Formula, Symmetry, Method, EFG Vzz (Po) [×10²¹ V/m²], Quadrupole asymmetry parameter for polonium
Sr7PoBr12, R-3, r2SCAN+rVV10, 1.08, 0.00